Simulation summary

amorphous HfO2 film on amorphous Al2O3, Hf atom (bonded to 5 O at 2.03 to 2.76 Å; 1.8 Å from the defect's centre; 0.5 Å into the amorphous HfO2 from the interface) at an O vacancy (charge -2; 0.5 Å into the amorphous HfO2 from the interface) in a stack / DFT-HSE06 (remark: one small model of the interface; includes a wider rearrangement of the stack) / net charge on Hf from ground-state IAO population analysis 1.15 e
Si(110)/SiO2/HfO2 stack, Hf atom (bonded to 6 O at 2.00 to 2.33 Å; 2.1 Å from the defect's centre; 1.1 Å into the amorphous HfO2 from the SiO2/HfO2 interface nearest the channel's upper face) at an O vacancy (charge +2; 0.9 Å into the amorphous HfO2 from the SiO2/HfO2 interface nearest the channel's upper face) in a stack / DFT-HSE06 (remark: one small model of the interface; includes a wider rearrangement of the stack) / net charge on Hf from ground-state IAO population analysis 1.60 e
monoclinic HfO2(001) on amorphous SiO2, Hf atom (bonded to 6 O at 2.00 to 2.25 Å; 2.3 Å from the defect's centre; 4.0 Å into the monoclinic HfO2 from the interface) at an O vacancy (charge +2; 5.9 Å into the monoclinic HfO2 from the interface) in a stack / DFT-HSE06 (remark: one small model of the interface) / net charge on Hf from ground-state IAO population analysis 1.55 e
amorphous HfO2/monolayer MoS2 stack, Hf atom (bonded to 6 O at 1.92 to 2.39 Å; 2.5 Å from the defect's centre; 6.1 Å into the amorphous HfO2 from the interface) at an O vacancy (charge +2; 4.2 Å into the amorphous HfO2 from the interface) in a stack / HSE06 on HSE06+D3(BJ) geometries (remark: one small model of the interface) / net charge on Hf from ground-state IAO population analysis 1.54 e